Computed values

We ran PBEsol on cubic Al3Sc (scandium trialuminide) [Pm-3m, No. 221] (L12, balanced biaxial stretching of the (100) plane (equal strains), normal direction free to relax) (remark: past the first instability in r2SCAN) and found that its in-plane Cauchy stress (σ1 + σ2)/2 under 12% biaxial strain is 7.62 GPa.

When cubic CdTe (cadmium telluride) [F-43m, No. 216] (stretched equally in all directions within (110), thickness unconstrained) is calculated with PBEsol (remark: past the first instability in r2SCAN), the in-plane Cauchy stress (σ1 + σ2)/2 under 12% biaxial strain is 6.17 GPa, the in-plane Cauchy stress (σ1 + σ2)/2 under 14% biaxial strain is 6.56 GPa, the in-plane Cauchy stress (σ1 + σ2)/2 under 16% biaxial strain is 6.70 GPa, the in-plane Cauchy stress (σ1 + σ2)/2 under 18% biaxial strain is 6.63 GPa and the in-plane Cauchy stress (σ1 + σ2)/2 under 20% biaxial strain is 6.28 GPa.

When hexagonal ZnO (zinc(II) oxide) [P63mc, No. 186] (B4 structure, biaxial tension with εxx = εyy and σzz = 0, z ⊥ (11-20)) is calculated with r2SCAN, the in-plane Cauchy stress (σ1 + σ2)/2 under 0.8% biaxial strain is 1.55 GPa, the in-plane Cauchy stress (σ1 + σ2)/2 under 2% biaxial strain is 3.97 GPa, the in-plane Cauchy stress (σ1 + σ2)/2 under 4% biaxial strain is 8.40 GPa, the in-plane Cauchy stress (σ1 + σ2)/2 under 6% biaxial strain is 12.9 GPa, the in-plane Cauchy stress (σ1 + σ2)/2 under 8% biaxial strain is 17.1 GPa and the in-plane Cauchy stress (σ1 + σ2)/2 under 10% biaxial strain is 20.8 GPa.

When cubic PtAl2 (platinum dialuminide) [Fm-3m, No. 225] (CaF2 prototype, biaxial strain εxx = εyy > 0 with σzz = 0, z normal to (111)) is calculated with RPBE (remark: past the first instability in r2SCAN), the in-plane Cauchy stress (σ1 + σ2)/2 under 8% biaxial strain is 13.0 GPa, the in-plane Cauchy stress (σ1 + σ2)/2 under 10% biaxial strain is 15.5 GPa, the in-plane Cauchy stress (σ1 + σ2)/2 under 12% biaxial strain is 17.4 GPa, the in-plane Cauchy stress (σ1 + σ2)/2 under 14% biaxial strain is 18.9 GPa, the in-plane Cauchy stress (σ1 + σ2)/2 under 16% biaxial strain is 19.8 GPa and the in-plane Cauchy stress (σ1 + σ2)/2 under 18% biaxial strain is 20.1 GPa.